DFT results

formula, case, functional, remark, "Al 2p3/2 BE (vs. E_vac of the adsorbate-free surface, one-point calibration to experiment) [eV]"
bare α-Al2O3(0001), "surface Al atom (bonded to 5 O; 1.5 Å below the adsorbate-free surface's top heavy atom) beside reacted BCl3 (split into BCl2 (on Al and O) and Cl (on Al)), coverage 0.73 per nm²", HSE06 ΔSCF on r²SCAN+rVV10 geometries, "its lab check passed, but had no case like this; its calibration, in a metal, may not carry over; other products may be lower", 78.88